Simulation summary

- O8Tc2V (C2/m): r2SCAN+rVV10 largest spin magnetic moment in an atom-centered sphere 1.44 μB
- Au3Ba2Pd (Pmm2): r²SCAN bandgap calculated with spin–orbit coupling (SOC) 0.00 eV
- Mg4Ir2GaSi (P-6m2): r²SCAN (remark: metallic, and in good metals electrons carry most of the heat) Pugh's ratio B/G 1.90, longitudinal acoustic velocity 5.12 km/s, transverse sound velocity 2.85 km/s, average acoustic velocity 3.17 km/s, Debye characteristic temperature 367 K, minimal lattice thermal conductivity (k_min) 0.91 W/m·K
- Ag14AlAu (Amm2): r²SCAN mean Bader basin volume V_Bader of Ag 17.3 Å³, mean Bader basin volume V_Bader of Au 20.9 Å³, mean Bader basin volume V_Bader of Al 11.8 Å³
- Mo2Na3O6Sc (C2/m): r2SCAN+U shifted to the HSE06 gap refractive index n (λ → ∞) 2.06, high-frequency relative permittivity 4.23, real refractive index (589 nm) 2.13, birefringence Δn at long wavelengths 0.178, 589 nm birefringence 0.219, Abbe value 20
- La2RuAg (Amm2): r²SCAN unscreened Drude plasma energy 3.49 eV, smallest principal value of unscreened ħω_p 3.35 eV, ħω of the lowest plasmon 10.92 eV, plasmonic FOM (−Re ε/Im ε) at 633 nm 0.09, fraction of incident sunlight absorbed by an opaque specimen 43 %, VLT (10 nm film) 25 %
- BaSe3Te (Pnma): HSE06 theoretical minimum direct energy gap 2.02 eV, bandgap calculated with spin–orbit coupling (SOC) 1.82 eV, theoretical lowest direct bandgap including spin-orbit interaction 1.95 eV
- C2CoDy (Amm2): r²SCAN λ_dip (reflectance) 560 nm, reflectance at the dip minimum 33 %
- AgCa2 (C2/m): r²SCAN mean Bader basin volume V_Bader of Ca 23.4 Å³, mean Bader basin volume V_Bader of Ag 49.3 Å³
- Ba2Fe2Si2C (C2/m): r²SCAN K_0 44 GPa
- IrMn4V5 (P4/mmm): r²SCAN (remark: metallic, and in good metals electrons carry most of the heat) Pugh's ratio B/G 1.36, longitudinal acoustic velocity 5.22 km/s, transverse sound velocity 3.18 km/s, average acoustic velocity 3.51 km/s, Debye characteristic temperature 440 K, minimal lattice thermal conductivity (k_min) 1.1 W/m·K
- CeCu4Al (Cmmm): r²SCAN total magnetic moment per atom 0.00 μ_B/atom